formula	space group	functional	result
Ga3IrSr	#107	r2SCAN	compression modulus 76 GPa
CaGe2Ir(001) slab	#71	r2SCAN	surface formation energy 0.99 J m-2